- Pd-Rh compound PdRh3 (#123): PBEsol energy of formation 0.0 eV/atom
- Ag3BiTe4 (I-42m): r2SCAN energy of formation 0.0 eV/atom
- B6N2P2SbAs (#1): r²SCAN+SOC (remark: doubtful: it includes the strain energy of another functional's geometry) energy of formation -0.2 eV/atom
- Ta-Mo-Rh-Pt compound TaMoRhPt (#47): rev-vdW-DF2 energy of formation -0.5 eV/atom
- niobium iridium phosphide (NbIrP) (#189): LDA energy of formation -0.8 eV/atom
- BaBi2S3O3 (#8): r2SCAN energy of formation -1.0 eV/atom
- CoNiGeSi (Pmn21): HSE06 (remark: doubtful: it includes the strain energy of another functional's geometry) energy of formation -0.3 eV/atom
- InGa3AlP5 (R3m): PBEsol energy of formation -0.4 eV/atom
- SrCaRh2Sn2 (Imma): r2SCAN energy of formation -0.7 eV/atom
- Nb2RuN (P-6m2): r²SCAN+rVV10 energy of formation -0.5 eV/atom
- SnSi5N8 (Pm): PBEsol energy of formation -0.9 eV/atom
- ordered PtSe0.5S0.5 (#69): LDA (remark: doubtful: it includes the strain energy of another functional's geometry) energy of formation -0.4 eV/atom